Calculated properties

Calculations on gaseous InHMeCl (name: chlorohydrido(methyl)indium) with binary-encounter-Bethe (BEB) theory on Hartree-Fock orbitals with an ωB97M-V threshold (remark: not checked against measurements) yield an electron collisional ionisation rate coefficient in a Maxwellian plasma with kT_e = 2 eV of 2.4e-16 m³/s, an electron collisional ionisation rate coefficient in a Maxwellian plasma with kT_e = 3 eV of 2.1e-15 m³/s, an electron collisional ionisation rate coefficient in a Maxwellian plasma with kT_e = 5 eV of 1.4e-14 m³/s and an electron collisional ionisation rate coefficient in a Maxwellian plasma with kT_e = 10 eV of 7.4e-14 m³/s.

Calculations on gaseous SnH(OMe) (name: hydrido(methoxo)tin) with binary-encounter-Bethe (BEB) theory on Hartree-Fock orbitals with an ωB97M-V threshold (remark: not checked against measurements) yield an electron collisional ionisation rate coefficient in a Maxwellian plasma with kT_e = 2 eV of 4.1e-16 m³/s, an electron collisional ionisation rate coefficient in a Maxwellian plasma with kT_e = 3 eV of 2.8e-15 m³/s, an electron collisional ionisation rate coefficient in a Maxwellian plasma with kT_e = 5 eV of 1.5e-14 m³/s and an electron collisional ionisation rate coefficient in a Maxwellian plasma with kT_e = 10 eV of 7e-14 m³/s.

Calculations on gaseous AlBr3 (name: aluminium tribromide) with binary-encounter-Bethe (BEB) theory on Hartree-Fock orbitals with an ωB97M-V threshold (remark: not checked against measurements) yield an electron collisional ionisation rate coefficient in a Maxwellian plasma with kT_e = 2 eV of 3.1e-16 m³/s, an electron collisional ionisation rate coefficient in a Maxwellian plasma with kT_e = 3 eV of 3e-15 m³/s, an electron collisional ionisation rate coefficient in a Maxwellian plasma with kT_e = 5 eV of 2.1e-14 m³/s and an electron collisional ionisation rate coefficient in a Maxwellian plasma with kT_e = 10 eV of 1.1e-13 m³/s.

With binary-encounter-Bethe (BEB) theory on Hartree-Fock orbitals with an ωB97M-V threshold, we obtain for gaseous OsOCl (name: chlorooxoosmium) (remark: not checked against measurements; Hartree-Fock's electronic state may differ from DFT's) an electron collisional ionisation rate coefficient in a Maxwellian plasma with kT_e = 2 eV of 1.8e-16 m³/s, an electron collisional ionisation rate coefficient in a Maxwellian plasma with kT_e = 3 eV of 1.6e-15 m³/s, an electron collisional ionisation rate coefficient in a Maxwellian plasma with kT_e = 5 eV of 1.1e-14 m³/s and an electron collisional ionisation rate coefficient in a Maxwellian plasma with kT_e = 10 eV of 5.9e-14 m³/s.

With binary-encounter-Bethe (BEB) theory on Hartree-Fock orbitals with an ωB97M-V threshold, we obtain for gaseous CoH2 (name: cobalt dihydride) (remark: not checked against measurements; its ionization threshold is unsure; Hartree-Fock's electronic state may differ from DFT's) an electron collisional ionisation rate coefficient in a Maxwellian plasma with kT_e = 2 eV of 1.6e-16 m³/s, an electron collisional ionisation rate coefficient in a Maxwellian plasma with kT_e = 3 eV of 1.3e-15 m³/s, an electron collisional ionisation rate coefficient in a Maxwellian plasma with kT_e = 5 eV of 7.6e-15 m³/s and an electron collisional ionisation rate coefficient in a Maxwellian plasma with kT_e = 10 eV of 3.5e-14 m³/s.

With binary-encounter-Bethe (BEB) theory on Hartree-Fock orbitals with an ωB97M-V threshold, we obtain for gaseous SiH3(CH2SiMe3) (name: (trimethylsilylmethyl)silane) (remark: not checked against measurements) an electron collisional ionisation rate coefficient in a Maxwellian plasma with kT_e = 2 eV of 3.1e-16 m³/s, an electron collisional ionisation rate coefficient in a Maxwellian plasma with kT_e = 3 eV of 3e-15 m³/s, an electron collisional ionisation rate coefficient in a Maxwellian plasma with kT_e = 5 eV of 2.3e-14 m³/s and an electron collisional ionisation rate coefficient in a Maxwellian plasma with kT_e = 10 eV of 1.3e-13 m³/s.

Calculations on gaseous Sc(OMe) (name: methoxoscandium) with binary-encounter-Bethe (BEB) theory on Hartree-Fock orbitals with an ωB97M-V threshold (remark: not checked against measurements; its ionization threshold is unsure; Hartree-Fock's electronic state may differ from DFT's) yield an electron collisional ionisation rate coefficient in a Maxwellian plasma with kT_e = 2 eV of 2.8e-15 m³/s, an electron collisional ionisation rate coefficient in a Maxwellian plasma with kT_e = 3 eV of 1e-14 m³/s, an electron collisional ionisation rate coefficient in a Maxwellian plasma with kT_e = 5 eV of 3.4e-14 m³/s and an electron collisional ionisation rate coefficient in a Maxwellian plasma with kT_e = 10 eV of 1e-13 m³/s.

Calculations on gaseous MnMe2 (name: dimethylmanganese) with binary-encounter-Bethe (BEB) theory on Hartree-Fock orbitals with an ωB97M-V threshold (remark: not checked against measurements; its ionization threshold is unsure; Hartree-Fock's electronic state may differ from DFT's) yield an electron collisional ionisation rate coefficient in a Maxwellian plasma with kT_e = 2 eV of 3.2e-16 m³/s, an electron collisional ionisation rate coefficient in a Maxwellian plasma with kT_e = 3 eV of 2.4e-15 m³/s, an electron collisional ionisation rate coefficient in a Maxwellian plasma with kT_e = 5 eV of 1.5e-14 m³/s and an electron collisional ionisation rate coefficient in a Maxwellian plasma with kT_e = 10 eV of 7.2e-14 m³/s.

Calculations on gaseous NbMe3 (name: trimethylniobium) with binary-encounter-Bethe (BEB) theory on Hartree-Fock orbitals with an ωB97M-V threshold (remark: not checked against measurements; Hartree-Fock's electronic state may differ from DFT's) yield an electron collisional ionisation rate coefficient in a Maxwellian plasma with kT_e = 2 eV of 8.1e-16 m³/s, an electron collisional ionisation rate coefficient in a Maxwellian plasma with kT_e = 3 eV of 4.8e-15 m³/s, an electron collisional ionisation rate coefficient in a Maxwellian plasma with kT_e = 5 eV of 2.5e-14 m³/s and an electron collisional ionisation rate coefficient in a Maxwellian plasma with kT_e = 10 eV of 1.2e-13 m³/s.

With binary-encounter-Bethe (BEB) theory on Hartree-Fock orbitals with an ωB97M-V threshold, we obtain for gaseous SiF2I (name: difluoroiodosilyl radical) (remark: not checked against measurements) an electron collisional ionisation rate coefficient in a Maxwellian plasma with kT_e = 2 eV of 3.1e-16 m³/s, an electron collisional ionisation rate coefficient in a Maxwellian plasma with kT_e = 3 eV of 2.3e-15 m³/s, an electron collisional ionisation rate coefficient in a Maxwellian plasma with kT_e = 5 eV of 1.4e-14 m³/s and an electron collisional ionisation rate coefficient in a Maxwellian plasma with kT_e = 10 eV of 6.6e-14 m³/s.

With binary-encounter-Bethe (BEB) theory on Hartree-Fock orbitals with an ωB97M-V threshold, we obtain for gaseous SeH(SiMe3) (name: hydrido(trimethylsilyl)selenium) (remark: not checked against measurements) an electron collisional ionisation rate coefficient in a Maxwellian plasma with kT_e = 2 eV of 5.7e-16 m³/s, an electron collisional ionisation rate coefficient in a Maxwellian plasma with kT_e = 3 eV of 4.1e-15 m³/s, an electron collisional ionisation rate coefficient in a Maxwellian plasma with kT_e = 5 eV of 2.5e-14 m³/s and an electron collisional ionisation rate coefficient in a Maxwellian plasma with kT_e = 10 eV of 1.2e-13 m³/s.

Calculations on gaseous V(NEtMe)4 (name: tetrakis(ethylmethylamido)vanadium) with binary-encounter-Bethe (BEB) theory on Hartree-Fock orbitals with an ωB97M-V threshold (remark: not checked against measurements; Hartree-Fock's electronic state may differ from DFT's) yield an electron collisional ionisation rate coefficient in a Maxwellian plasma with kT_e = 2 eV of 1.5e-15 m³/s, an electron collisional ionisation rate coefficient in a Maxwellian plasma with kT_e = 3 eV of 9.6e-15 m³/s, an electron collisional ionisation rate coefficient in a Maxwellian plasma with kT_e = 5 eV of 5.7e-14 m³/s and an electron collisional ionisation rate coefficient in a Maxwellian plasma with kT_e = 10 eV of 2.9e-13 m³/s.

Calculations on gaseous RuBr2 (name: ruthenium dibromide) with binary-encounter-Bethe (BEB) theory on Hartree-Fock orbitals with an ωB97M-V threshold (remark: not checked against measurements; Hartree-Fock's electronic state may differ from DFT's) yield an electron collisional ionisation rate coefficient in a Maxwellian plasma with kT_e = 2 eV of 3.9e-16 m³/s, an electron collisional ionisation rate coefficient in a Maxwellian plasma with kT_e = 3 eV of 3.3e-15 m³/s, an electron collisional ionisation rate coefficient in a Maxwellian plasma with kT_e = 5 eV of 2.1e-14 m³/s and an electron collisional ionisation rate coefficient in a Maxwellian plasma with kT_e = 10 eV of 9.9e-14 m³/s.

Calculations on gaseous CH2SH (name: sulfanylmethyl radical) with binary-encounter-Bethe (BEB) theory on Hartree-Fock orbitals with an ωB97M-V threshold (remark: not checked against measurements) yield an electron collisional ionisation rate coefficient in a Maxwellian plasma with kT_e = 2 eV of 4.1e-16 m³/s, an electron collisional ionisation rate coefficient in a Maxwellian plasma with kT_e = 3 eV of 2.3e-15 m³/s, an electron collisional ionisation rate coefficient in a Maxwellian plasma with kT_e = 5 eV of 1.2e-14 m³/s and an electron collisional ionisation rate coefficient in a Maxwellian plasma with kT_e = 10 eV of 5.3e-14 m³/s.

Calculations on gaseous W(CO)(NH3) (name: ammine(carbonyl)tungsten) with binary-encounter-Bethe (BEB) theory on Hartree-Fock orbitals with an ωB97M-V threshold (remark: not checked against measurements; Hartree-Fock's electronic state may differ from DFT's) yield an electron collisional ionisation rate coefficient in a Maxwellian plasma with kT_e = 2 eV of 2.5e-15 m³/s, an electron collisional ionisation rate coefficient in a Maxwellian plasma with kT_e = 3 eV of 1e-14 m³/s, an electron collisional ionisation rate coefficient in a Maxwellian plasma with kT_e = 5 eV of 3.7e-14 m³/s and an electron collisional ionisation rate coefficient in a Maxwellian plasma with kT_e = 10 eV of 1.2e-13 m³/s.

Calculations on gaseous PF2Br (name: bromodifluorophosphine) with binary-encounter-Bethe (BEB) theory on Hartree-Fock orbitals with an ωB97M-V threshold (remark: not checked against measurements) yield an electron collisional ionisation rate coefficient in a Maxwellian plasma with kT_e = 2 eV of 1.4e-16 m³/s, an electron collisional ionisation rate coefficient in a Maxwellian plasma with kT_e = 3 eV of 1.3e-15 m³/s, an electron collisional ionisation rate coefficient in a Maxwellian plasma with kT_e = 5 eV of 9.2e-15 m³/s and an electron collisional ionisation rate coefficient in a Maxwellian plasma with kT_e = 10 eV of 5.1e-14 m³/s.

Calculations on gaseous TaCl3(NH2) (name: amidotrichlorotantalum) with binary-encounter-Bethe (BEB) theory on Hartree-Fock orbitals with an ωB97M-V threshold (remark: not checked against measurements; Hartree-Fock's electronic state may differ from DFT's) yield an electron collisional ionisation rate coefficient in a Maxwellian plasma with kT_e = 2 eV of 4.8e-16 m³/s, an electron collisional ionisation rate coefficient in a Maxwellian plasma with kT_e = 3 eV of 3.3e-15 m³/s, an electron collisional ionisation rate coefficient in a Maxwellian plasma with kT_e = 5 eV of 2.1e-14 m³/s and an electron collisional ionisation rate coefficient in a Maxwellian plasma with kT_e = 10 eV of 1.1e-13 m³/s.

With binary-encounter-Bethe (BEB) theory on Hartree-Fock orbitals with an ωB97M-V threshold, we obtain for gaseous W(OMe)4 (name: tetramethoxotungsten) (remark: not checked against measurements; its ionization threshold is unsure; Hartree-Fock's electronic state may differ from DFT's) an electron collisional ionisation rate coefficient in a Maxwellian plasma with kT_e = 2 eV of 1e-15 m³/s, an electron collisional ionisation rate coefficient in a Maxwellian plasma with kT_e = 3 eV of 5.4e-15 m³/s, an electron collisional ionisation rate coefficient in a Maxwellian plasma with kT_e = 5 eV of 2.9e-14 m³/s and an electron collisional ionisation rate coefficient in a Maxwellian plasma with kT_e = 10 eV of 1.4e-13 m³/s.

With binary-encounter-Bethe (BEB) theory on Hartree-Fock orbitals with an ωB97M-V threshold, we obtain for gaseous SiH3(OEt) (name: ethoxysilane) (remark: not checked against measurements) an electron collisional ionisation rate coefficient in a Maxwellian plasma with kT_e = 2 eV of 1.4e-16 m³/s, an electron collisional ionisation rate coefficient in a Maxwellian plasma with kT_e = 3 eV of 1.4e-15 m³/s, an electron collisional ionisation rate coefficient in a Maxwellian plasma with kT_e = 5 eV of 1.1e-14 m³/s and an electron collisional ionisation rate coefficient in a Maxwellian plasma with kT_e = 10 eV of 6.6e-14 m³/s.

Calculations on gaseous B(allyl)Cl2 (name: (allyl)dichloroborane) with binary-encounter-Bethe (BEB) theory on Hartree-Fock orbitals with an ωB97M-V threshold (remark: not checked against measurements) yield an electron collisional ionisation rate coefficient in a Maxwellian plasma with kT_e = 2 eV of 2.6e-16 m³/s, an electron collisional ionisation rate coefficient in a Maxwellian plasma with kT_e = 3 eV of 2.3e-15 m³/s, an electron collisional ionisation rate coefficient in a Maxwellian plasma with kT_e = 5 eV of 1.7e-14 m³/s and an electron collisional ionisation rate coefficient in a Maxwellian plasma with kT_e = 10 eV of 9.5e-14 m³/s.

Calculations on gaseous YCl2(SH) (name: dichloro(sulfanyl)yttrium) with binary-encounter-Bethe (BEB) theory on Hartree-Fock orbitals with an ωB97M-V threshold (remark: not checked against measurements; Hartree-Fock's electronic state may differ from DFT's) yield an electron collisional ionisation rate coefficient in a Maxwellian plasma with kT_e = 2 eV of 3.5e-16 m³/s, an electron collisional ionisation rate coefficient in a Maxwellian plasma with kT_e = 3 eV of 3.1e-15 m³/s, an electron collisional ionisation rate coefficient in a Maxwellian plasma with kT_e = 5 eV of 2.1e-14 m³/s and an electron collisional ionisation rate coefficient in a Maxwellian plasma with kT_e = 10 eV of 1.1e-13 m³/s.

With binary-encounter-Bethe (BEB) theory on Hartree-Fock orbitals with an ωB97M-V threshold, we obtain for gaseous Ga(allyl)2 (name: bis(allyl)gallium) (remark: not checked against measurements) an electron collisional ionisation rate coefficient in a Maxwellian plasma with kT_e = 2 eV of 1.1e-15 m³/s, an electron collisional ionisation rate coefficient in a Maxwellian plasma with kT_e = 3 eV of 6.2e-15 m³/s, an electron collisional ionisation rate coefficient in a Maxwellian plasma with kT_e = 5 eV of 3.1e-14 m³/s and an electron collisional ionisation rate coefficient in a Maxwellian plasma with kT_e = 10 eV of 1.4e-13 m³/s.

With binary-encounter-Bethe (BEB) theory on Hartree-Fock orbitals with an ωB97M-V threshold, we obtain for gaseous TiF(OH)2 (name: fluorodihydroxotitanium) (remark: not checked against measurements; Hartree-Fock's electronic state may differ from DFT's) an electron collisional ionisation rate coefficient in a Maxwellian plasma with kT_e = 2 eV of 1.1e-16 m³/s, an electron collisional ionisation rate coefficient in a Maxwellian plasma with kT_e = 3 eV of 8.9e-16 m³/s, an electron collisional ionisation rate coefficient in a Maxwellian plasma with kT_e = 5 eV of 6.6e-15 m³/s and an electron collisional ionisation rate coefficient in a Maxwellian plasma with kT_e = 10 eV of 4e-14 m³/s.

Calculations on gaseous InH2(OSiMe3) (name: dihydrido(trimethylsiloxo)indium) with binary-encounter-Bethe (BEB) theory on Hartree-Fock orbitals with an ωB97M-V threshold (remark: not checked against measurements) yield an electron collisional ionisation rate coefficient in a Maxwellian plasma with kT_e = 2 eV of 4e-16 m³/s, an electron collisional ionisation rate coefficient in a Maxwellian plasma with kT_e = 3 eV of 3.4e-15 m³/s, an electron collisional ionisation rate coefficient in a Maxwellian plasma with kT_e = 5 eV of 2.3e-14 m³/s and an electron collisional ionisation rate coefficient in a Maxwellian plasma with kT_e = 10 eV of 1.2e-13 m³/s.